{"formula": "C2H6 adsorbed on bare α-quartz SiO2(0001), closed by siloxane bridges", "case": "coverage 0.70 per nm², intact", "xc": "HSE06-D3//r2SCAN+rVV10", "remark": "not checked against measurements", "adsorption energy (negative if bound) [eV]": -0.23}
{"formula": "CH3I on the (0001) surface of cobalt", "xc": "r2SCAN+rVV10//rev-vdW-DF2", "remark": "the same calculation in rev-vdW-DF2 missed its lab check", "adsorption energy (negative if bound) [eV]": -1.07, "formation energy (against CH4(g), HI(g) and H2(g)) [eV]": -0.34}
{"formula": "Br2 bound to hydroxylated monoclinic HfO2(-111), areal OH densities: terminal 2.3/nm², bridging 2.3/nm²", "case": "adsorbed without dissociation, 0.76/nm²", "xc": "r2SCAN+rVV10", "remark": "not checked against measurements", "adsorption energy (negative if bound) [eV]": -0.93}
{"formula": "SiCl3F adsorbed on Ni/Si-terminated NiSi(111)", "xc": "optB88-vdW//rev-vdW-DF2", "remark": "the same calculation in rev-vdW-DF2 missed its lab check", "adsorption energy (negative if bound) [eV]": -0.50, "formation energy (against HF(g), SiH4(g), HCl(g) and H2(g)) [eV]": -4.26}
{"formula": "MeSO3H adsorbed on bare Ru(0001)", "case": "adsorbed without dissociation, 0.99/nm²", "xc": "rev-vdW-DF2", "remark": "the same calculation in r2SCAN+rVV10 missed its lab check; at best metastable, as a reacted form is lower in r2SCAN+rVV10", "adsorption energy (negative if bound) [eV]": -0.88}
{"formula": "SiH4 adsorbed on hydroxylated monoclinic ZrO2(-111), with 4.5 bridging OH per nm²", "case": "coverage 0.75 per nm², intact", "xc": "r2SCAN+rVV10", "remark": "not checked against measurements; a bond of the surface opens", "adsorption energy (negative if bound) [eV]": -0.84}
{"formula": "SiH2Cl2 adsorbed at the hydroxylated (001) surface of anatase TiO2, with a terminal OH density of 4.7 nm⁻²", "case": "adsorbed without dissociation, 0.78/nm²", "xc": "ωB97M-V//r2SCAN+rVV10", "remark": "not checked against measurements; partly dissociated, with a bond stretched by over 18%; the real surface's reconstruction is left out", "adsorption energy (negative if bound) [eV]": -0.82}
{"formula": "CH4 on a free-standing MoS2 monolayer", "case": "adsorbed without dissociation, 0.72/nm²", "xc": "ωB97M-V//r2SCAN+rVV10", "remark": "not checked against measurements", "adsorption energy (negative if bound) [eV]": -0.14}
{"formula": "acetic acid adsorbed on bare Ni(111)", "case": "coverage 1.20 per nm², intact", "xc": "vdW-DF2", "remark": "the same calculation in r2SCAN+rVV10 missed its lab check", "adsorption energy (negative if bound) [eV]": -0.52}
{"formula": "adsorbed cyclo-C(CH2CH3)CH2CH2CH2CH on the (211) surface of rhodium", "xc": "r2SCAN+rVV10//rev-vdW-DF2", "remark": "the same calculation in rev-vdW-DF2 missed its lab check; the slab's lower magnetic state isn't used", "adsorption energy (negative if bound) [eV]": -2.39, "formation energy (against CH4(g) and H2(g)) [eV]": 4.26}
{"formula": "adsorbed HCHO on Ir(111) with preadsorbed CH at 3.9 per nm²", "case": "supercell area of 1.03 nm²", "xc": "RPBE//rev-vdW-DF2", "remark": "the same calculation in rev-vdW-DF2 missed its lab check on clean surfaces", "adsorption energy (negative if bound) [eV]": -0.05}
{"formula": "SiH4 adsorbed on Mo(110) precovered with 10.7 Si per nm²", "case": "1.12 nm² cell", "xc": "r2SCAN+rVV10//rev-vdW-DF2", "remark": "the same calculation in rev-vdW-DF2 missed its lab check on clean surfaces", "adsorption energy (negative if bound) [eV]": -0.26}